Ru migration by the vacancy mechanism in NbAl3 (I4/mmm) (starting from Ru on Al's site and a vacancy of Al, whose lowest pair has Ru moved to Nb's site) was studied in RPBE on r2SCAN geometries (remark: the same calculation in r2SCAN missed its lab check), where its activation energy of diffusion at a fixed vacancy concentration equals 1.14 eV.